First-principles data

With r2SCAN, we obtain for the (211) surface of TiPt12In3 (Im-3m) a surface energy of 1.8 J/m2.

Calculations on ScSb2 (I4/mcm, No. 140) with r2SCAN yield a density of 6.39 g/cm³, an energy above competing phases of 160 meV/atom, a cohesive energy of 3.63 eV/atom and a states at Fermi level of 0.61 per eV per atom.

Calculations on AgP3Se6 (R3) with r²SCAN+D4 yield a volume of 24 Å³/atom.

Calculations on Cd15Hg8Mg8PbSe32 (P-4, No. 81) with HSEsol yield a calculated band gap of 1.0 eV.

Calculations on NiMg4La (Pmma, No. 51) with r2SCAN yield a net magnetic moment of 0.0 μB/atom.

With r²SCAN+rVV10, we obtain for HfSr2S4 (Pbam, No. 55) a bulk modulus of 60 GPa.

Calculations on interstitial Ag (Ag(i)) in In2AsP (P-4m2, No. 115) with r²SCAN+rVV10 (remark: sensitive to the k-mesh, may include the filling of a band) yield a binding energy of one added Ag atom of -2.06 eV.

With r2SCAN, we obtain for CuPt7 (Fm-3m, No. 225) a shear modulus of 79 GPa and a Young's modulus of 215 GPa.

Calculations on Sb10Se3 (R-3m, No. 166) with HSE06+D3 yield a volume of 27 Å³/atom.

Calculations on AlPtZr (P-62m, No. 189) with r²SCAN+rVV10 yield a shear modulus of 56 GPa and a Young's modulus of 152 GPa.

With r2SCAN, we obtain for Al2Nb5C3 (R-3m, No. 166) a shear modulus of 135 GPa and a Young's modulus of 330 GPa.

Calculations on Ta2CuTe4 (Pm, No. 6) with r²SCAN+rVV10 yield a density of 9.17 g/cm³, an energy above competing phases of 31 meV/atom, a cohesive energy of 4.74 eV/atom and a states at Fermi level of 0.40 per eV per atom.

Calculations on a (001)-oriented AuSi15B8P8 surface (C2, No. 5) with r2SCAN yield a surface energy of 1.4 J/m2.

With HSE06, we obtain for Be15Ge16SbP32 (P-4, No. 81) a net magnetic moment of 0.0 μB/atom.

With r2SCAN, we obtain for BaF2 (P63/mmc) a density of 5.78 g/cm³, an energy above competing phases of 95 meV/atom and a cohesive energy of 5.33 eV/atom. When BaF2 (Fm-3m) is measured, the density is 4.89 g/cm³ (undoped) and the cohesive energy is 5.31 eV per atom (heats of formation).

Calculations on Al2MgSe4 (R-3m, No. 166) with r2SCAN yield a net magnetic moment of 0.0 μB/atom.

Calculations on Y3HfP4O16 (P1, No. 1) with r2SCAN yield a density of 5.13 g/cm³, an energy above competing phases of 142 meV/atom and a cohesive energy of 6.33 eV/atom.

Calculations on VSn2LiO6 (P2_1/c, No. 14) with r²SCAN+U yield a formation energy of -2.0 eV/atom.

Calculations on a (10-11)-oriented Chevrel Mo6LiS8 surface with r2SCAN yield a surface energy of 0.4 J/m2.

With r²SCAN+D4, we obtain for Bi4SiTe7 (P-3m1) a volume of 34 Å³/atom.

With HSE06, we obtain for SnCa2S4 (Cmmm, No. 65) a calculated least direct gap of 2.06 eV and a calculated band gap with spin-orbit coupling of 2.05 eV. In the lab, SnCa2S4 (orthorhombic) shows a band gap of 2.32 eV.

With r2SCAN, we obtain for a neutral missing S atom (V(S)) in caesium tetrathiomolybdate (Pnma, No. 62) a change of the net moment by a vacancy of 0.00 μB.

With r²SCAN+rVV10, we obtain for SrSb2P (C2/m, No. 12) a shear modulus of 16 GPa and a Young's modulus of 43 GPa.

With r²SCAN+rVV10, we obtain for InTi (P4/mmm, No. 123) a density of 7.15 g/cm³, an energy above competing phases of -36 meV/atom, a cohesive energy of 4.06 eV/atom and a states at Fermi level of 0.72 per eV per atom.